Crystal; Space group; System; Method; Remark; Result; lab value
K2 Na1 O4 Sb1; No. 82; -; DFT (LDA); -; "elastic constant C11 95.98 GPa; elastic constant C12 22.66 GPa; elastic constant C13 34.17 GPa; elastic constant C33 40.82 GPa; elastic constant C44 7.84 GPa"; -
Ag1 In3 Sr2; No. 8; -; DFT (r2SCAN); -; formation energy -0.53 eV per atom; -
Ge1 S7 Se1 Sn3; No. 156; keeping the HfSn3S7Se lattice; r2SCAN+rVV10; without LO-TO splitting; highest zone-center phonon 358 cm⁻¹; -
Ga1 Mn1; No. 63; under +2.4% shear between [100] and [010]; DFT (PBEsol); -; magnetic moment 1.23 μB per atom; -
Al1 As1 B3 P3; No. 6; -; DFT (PBEsol); -; bulk modulus 129 GPa; -
Nb1 Pt3; No. 221; (001)-plane biaxial strain: +1%, cell clamped out of plane; hybrid DFT (HSE06); -; lowest optical phonon at the zone centre (negative if imaginary) 95.12 cm⁻¹; -
A15 V3Ga; No. 223; under +1.8% shear between [110] and [001]; DFT (r2SCAN); -; "mean distance to the nearest neighbour 2.446 Å; shortest distance from V to its first shell of neighbours 2.376 Å; longest distance from V to its first shell of neighbours 2.962 Å"; -
Se1 Te2; No. 186; +2% [1-100] uniaxial strain; evGW0@PBEsol; -; theoretical smallest direct gap 0.737 eV; -
B1 C1 Ni4; No. 123; -; DFT (PBEsol); -; bulk modulus 271 GPa; -
GeSe2; Fdd2; -; DFT (r2SCAN); -; "mean electronic relative permittivity 6.520; long-wavelength refractive index (mean over directions) 2.553"; GeSe2 (phase not stated): refractive index 2.65 (at 589 nm, least principal value)
Al1 Au3; No. 187; -; MACE-MPA-0 (machine-learned potential); -; formation energy -0.19 eV per atom; -
Li2ScTlS2Se2; P1; -0.75% uniaxial strain along [010]; DFT (PBEsol); -; "energy relative to the unstrained cell 0.069 meV/atom; uniaxial stress, positive in tension -0.119 GPa"; -